DFT results

optB88-vdW gives nitrogen-site silicon (SiN) (6-fold site) in BaHfN2 (P4/nmm, No. 129) (1 in 16) (remark: doubtful: the moment doesn't fit the electron count, so bands are partly filled on this k-mesh) a net spin magnetic moment per cell of 0.860 μ_B and a maximum spin magnetic moment on a single atom of 0.501 μ_B.
GFN1-xTB (tight binding) gives a neutral S-on-Se antisite in W3VS6Se2 (Imm2) (24-atom cell) (remark: doubtful: it relaxed to a cell whose proportions differ from the given one's by over 8%) an electronic DOS in a window of about ±0.4 eV centered on the Fermi energy of 0.469 states/eV per atom.
DFT-LDA gives the (100) surface of CuZn2Al (Pmmn, No. 59) (4.3 Å film) an electronic DOS in a window of about ±0.2 eV centered on the Fermi energy of 0.349 states/eV per atom.
r2SCAN+SOC gives the (100) surface of VIr8 (I4/mmm, No. 139) (8.1 Å film) a WF of 4.80 eV.
DFT (r2SCAN) gives Cu10Zn8InSn (I4/mmm, No. 139) an average volume per atom of 13.4 A^3/atom.
r2SCAN+D4+SOC predicts that Te substituting for S (next to 2 Cd and 2 Zn) in CdZnS2 (I-4m2) (1 in 16) has a substitution energy of 1.20 eV.
OFR2 predicts that a neutral germanium monovacancy (VGe) in Hf4AuGeN2 (P-6m2, No. 187) (32-atom cell, from the pure elements) (remark: doubtful: it includes the strain energy of another functional's geometry) has a defect formation enthalpy ΔH_f of 2.07 eV.
DFT-LDA gives a neutral arsenic-on-gallium antisite (AsGa) in InGaAl4As6 (P3m1, No. 156) (48-atom cell) a calculated HOMO-LUMO gap of 0.000 eV.
r2SCAN+D4 gives a neutral cesium monovacancy (VCs) (11-fold site) in Cs3CdBr5 (I4/mcm, No. 140) (36-atom cell, from the pure elements) a defect formation enthalpy ΔH_f of 5.11 eV.
hybrid DFT (HSE06) predicts that a neutral indium monovacancy (VIn) in Ti4InGeC2 (P-6m2, No. 187) (32-atom cell, from the pure elements) (remark: doubtful: it includes the strain energy of another functional's geometry) has a defect formation enthalpy ΔH_f of 2.61 eV.
DFT (PBEsol) gives a neutral nickel monovacancy (VNi) in MoPtNi4 (F-43m, No. 216) (24-atom cell) an electronic DOS in a window of about ±0.4 eV centered on the Fermi energy of 1.026 states/eV per atom.
optPBE-vdW predicts that the (010) surface of Ca3PdNi (P21/m, No. 11) (8.3 Å film) (remark: doubtful: it includes the strain energy of another functional's geometry) has a surface formation energy of 0.83 J/m².
DFT (r2SCAN) gives Ga substituting for Al in ScAgZnAl (F-43m) (1 in 8) an electronic DOS in a window of about ±0.4 eV centered on the Fermi energy of 0.301 states/eV per atom.
DFT (PBEsol) predicts that the (100) surface of Li4OBr2 (I4/mmm, No. 139) (3.9 Å film) has an electron affinity (EA) of 1.85 eV.
hybrid DFT (HSE06) gives sulfur-site chlorine (ClS) in Sc2S (P63mc, No. 186) (1 in 8) a substitution energy of 1.56 eV.
PET-OMAD-S (machine-learned potential) gives a neutral tantalum-on-tin antisite (TaSn) (site 1 of 2) in TaSn3S8 (P-3m1, No. 164) (36-atom cell, from the pure elements) (remark: doubtful: it includes the strain energy of another functional's geometry) a defect formation enthalpy ΔH_f of -1.67 eV.
PET-OMat-S (machine-learned potential) gives a neutral aluminum monovacancy (VAl) (site 4 of 5) in GaAl5P2As4 (P3m1, No. 156) (48-atom cell, from the pure elements) a defect formation enthalpy ΔH_f of 4.33 eV.
MACE-MPA-0 (machine-learned potential) gives the (100) surface of Cs2YbCl4 (I4/mmm, No. 139) (10.6 Å film) a surface formation energy of 0.22 J/m².
hybrid DFT (HSE06) gives the (100) surface of Al3PAs2 (C2, No. 5) (11.9 Å film) an avg. NN distance r_NN of 2.383 Å, a slab thickness between the outermost nuclei of 10.44 Å and a min. internuclear distance of 2.325 Å.
DFT (r2SCAN) predicts that Ca2LaIr (Pnma, No. 62) has an electronic DOS in a window of about ±0.4 eV centered on the Fermi energy of 0.777 states/eV per atom.
HISS predicts that the (110) surface of La2H5 (I41/amd, No. 141) (9.7 Å film) has a calculated energy band gap of 0.00 eV.
r2SCAN+rVV10 predicts that the (100) surface of CaGa2SiN4 (I-42m, No. 121) (12.3 Å film) has a surface formation energy of 2.55 J/m².
hybrid DFT (HSE06) gives the (11-20) surface of SrNiCu2 (R3m, No. 160) (8.2 Å film) an electronic DOS in a window of about ±0.2 eV centered on the Fermi energy of 0.295 states/eV per atom.
hybrid DFT (HSE06) gives the (100) surface of Rb3AuSn4 (Pmmn, No. 59) (7.1 Å film) an E_vac − E_VBM of 3.21 eV.
DFT (PBEsol) gives a neutral Pd-on-La antisite in La2RuPd (Fm-3m) (32-atom cell) an electronic DOS in a window of about ±0.4 eV centered on the Fermi energy of 0.651 states/eV per atom.
MGGAC gives the (110) surface of NaO2 (Pa-3) (7.7 Å film) an electron affinity (EA) of 3.19 eV.
optPBE-vdW gives a neutral Ge-on-Si antisite in SnSiGe2 (Pmc21) (32-atom cell, from the pure elements) (remark: doubtful: it includes the strain energy of another functional's geometry) a defect formation enthalpy ΔH_f of -0.01 eV.
hybrid DFT (HSE06) predicts that Pt4Sn (Imma, No. 74) has an electronic DOS in a window of about ±0.2 eV centered on the Fermi energy of 0.464 states/eV per atom.
DFT (r2SCAN) gives the (100) surface of Co3Ga (I4/mmm, No. 139) (3.6 Å film) an avg. NN distance r_NN of 2.478 Å, a slab thickness between the outermost nuclei of 1.960 Å and a min. internuclear distance of 2.463 Å.
hybrid DFT (HSE06) predicts that CaBe2Ge2-type CeNi2As2 has a calculated energy band gap of 0.00 eV.
PET-MAD-S 1.6 (machine-learned potential) gives the (100) surface of Ti2Pt2In (P4/mbm) (3.7 Å film) a surface formation energy of 1.72 J/m².
DFT (PBEsol) gives a neutral silicon monovacancy (VSi) (site 1 of 3) in Y2Ni3AlSi4 (P-4m2, No. 115) (30-atom cell) an electronic DOS in a window of about ±0.4 eV centered on the Fermi energy of 0.396 states/eV per atom.